Calculations on thermal ALD cycle Rh(CH2CHCH2)3/purge/1,3-cyclohexadiene/purge for Rh growth on Rh(111) (doses: 10 Pa for 2 s then 100 Pa for 10 s, with 5 s purges, chd: 1,3-cyclohexadiene) with a mean-field microkinetic model on r2SCAN+rVV10//rev-vdW-DF2 (worse than guessing on published processes) (remark: this model missed its lab check; the model has no sink for the precursor's carbon, so any that stays limits growth; the slab's lower magnetic state isn't used; no growth of Rh, with solid C favoured; that may be false, as this functional puts deposition too far uphill) yield a net GPC (Rh, 300 °C) of 0.00 atoms/nm² and a net GPC (Rh, 400 °C) of 0.00 atoms/nm².